Formula  Symmetry  Method  Result
ThB4O8  C2/c  HSE06  calculated Eg^dir 6.97 eV; calculated energy gap including spin-orbit interaction 6.85 eV; calculated SOC-corrected minimum direct gap 6.92 eV
YGaCl4  C2/c  HSE06  calculated Eg^dir 4.57 eV; calculated energy gap including spin-orbit interaction 4.37 eV